We ran PBEsol+DMFT at 600 K with a fixed double counting on TiMnPt in P4/nmm, #129 (double counting: fixed, kelvin: 600) and found that its percentage of magnetic-ion-derived states at the poorer edge of the DMFT gap Eg, reported as 0 if Eg is zero or set by a wide band is 0.0 %.